Simulation summary

Compound  Space group  Method  Result
Ga3VO7  R3m, #160  r2SCAN  bulk modulus K 153 GPa
ScMgPd4Sn2  R-3m, #166  r2SCAN  plasma energy ħω_p 5.42 eV; v_F,rms 6.89 ×10⁵ m/s; figure of merit ρ_0λ 11.9 ×10⁻¹⁶ Ω m²; smallest principal plasma frequency 5.27 eV; max. plasma freq. 5.50 eV; ρ_0λ along the best axis 11.4 ×10⁻¹⁶ Ω m²
MnTeO4  P21/c, #14  r2SCAN+U  mean Mn Bader volume 10.1 Å^3; mean Te Bader volume 8.8 Å^3; mean O Bader volume 13.1 Å^3
Sr5Ru2N7  P-1  r2SCAN  Ru 4d electron count per atom (filled states) 5.9; band center ε_4d − E_VBM of occupied Ru states -4.97 eV; N 2p electron count per atom (filled states) 4.3; band center ε_2p − E_VBM of occupied N states -3.50 eV